{"formula": "Mg at the Σ7 (321)[-111] symmetric tilt grain boundary in fcc Ir", "case": "substituting for Ir, 1.21 solute atoms per nm²", "xc": "PBEsol + SOC + Landauer transport", "remark": "the same calculation in r2SCAN missed its lab check on pure metals' clean boundaries; may not be converged", "specific resistance added to the clean boundary's [fΩ m²]": 0.041, "specific resistance [fΩ m²]": 0.784, "mean electron reflection probability [%]": 60.0, "Landauer conductance per area [×10¹⁵ S/m²]": 0.7651}
{"formula": "amorphous In-Ga-O with In:Ga = 2:1", "case": "O atom (bonded to 1 In and 2 Ga; 2.95 Å from the defect) at interstitial H (charge +1; as a hydroxyl; nearest metals In at 2.5 Å, In at 2.6 Å, Ga at 2.6 Å, In at 3.0 Å and In at 3.3 Å)", "xc": "r²SCAN", "remark": "not checked against measurements; a learned potential made the glass; without the cell's charged background, about 0.2 eV higher per unit of positive charge; with the core hole its sign may differ", "initial-state O 1s binding-energy shift (relative to its element's mean in the defect-free film) [eV]": 0.26, "initial-state O 1s binding-energy shift (relative to the same atom without the defect) [eV]": 0.06}